Simulation summary

KNaCaCuO2 [No. 119] by DFT (r2SCAN) => volume 16.9 Å³ per atom